Computed values

Hg3ZnSeTe3 [R3m] by DFT-PBEsol (remark: without LO-TO splitting) → top zone-centre optical mode 180 1/cm
ZnSnP2 [P-4m2], -0.8% biaxial strain in the (001) plane by CAM-B3LYP → calculated electronic band gap 3.93 eV; vs observed: unstrained ZnSnP2 (I-42d): band gap = 1.62 eV
CuAlSSe [Cc] by SevenNet-0 (machine-learned potential) → Voigt–Reuss–Hill shear modulus 25.64 GPa, Hill-averaged Young's modulus 68.36 GPa, maximum zone-centre vibrational frequency of the computational cell 388.0 1/cm, polycrystalline Poisson's ratio ν (Hill average) 0.333, longitudinal wave speed cL in a polycrystal 4.995 km s⁻¹, vt (polycrystal) 2.498 km s⁻¹
Sc4Te3SeS3 [C2] by DFT (r2SCAN) → reciprocal of the direction-averaged inverse hole effective mass 0.458 mₑ